DFT results

Y2TaNbSn2 (space group P-4m2) by PET-MAD-S 1.6 (machine-learned potential) → ΔH_f -0.52 eV/atom